fluorinated ZnO(10-10) in the wurtzite structure, 11.9×10¹⁴ F/cm², ligand transfer F* + SiHCl3 → Cl* + SiHFCl2, which hands Cl to a top Zn atom (originally bonded to 4 F and 1 O), in-plane supercell area: 1.34 nm2 / HSE06-D3(BJ)//r2SCAN+rVV10 (remark: r2SCAN+rVV10 missed its lab check on barriers; a higher saddle may lie on the way; a more strongly bound state lies off this path; includes a rearrangement after desorption; the saddle covers only a later part of the step; the surface is metastable, as it has a lower form) / overall barrier (largest rise from any state to a later one, desorption included) 0.57 eV
AlN(10-10), with one NH2 on each top Al and one H on each top N, reaction N-H* + N-Ti(NH2)3* → (N)2Ti(NH2)2* + NH3 (condensation; following N-H* + TiCl4 → N-TiCl3* + HCl and then N-TiCl3* + NH3 → N-TiCl2(NH2)* + HCl and then N-TiCl2(NH2)* + NH3 → N-TiCl(NH2)2* + HCl and then N-TiCl(NH2)2* + NH3 → N-Ti(NH2)3* + HCl; the grafted Ti is bonded to one NH and one NH2 of the surface), 0.93 nm² cell / HSE06-D3(BJ)//r2SCAN+rVV10 (remark: not checked against measurements; the path ends above the lowest product, and the step's own rise may be far lower) / overall barrier (largest rise from any state to a later one, desorption included) 0.82 eV